DFT results

Task: estimate the Stillinger-Weber (force field) result for the (10-10) surface of Cd3S2Te (P63mc) (11.1 Å film).
Answer: γ_surf 0.6 J/m²

Task: estimate the WC result for the (10-11) surface of Ba3Sr2In4 (P-3m1) (18.4 Å film).
Answer: DOS near EF (about ±0.2 eV) 0.725 states/eV per atom